1. dimerized Ge(100) (2×1) fully covered by OH/H pairs, one per dimer, with the OH groups in line along one side of the row: PBEsol ΔSCF on r²SCAN+rVV10 geometries (remark: a 3p hole stands in for the 3d one) EB(Ge 3d5/2) (interior site ~6 Å deep, E_vac = 0, calibrated to one experimental line) 33.87 eV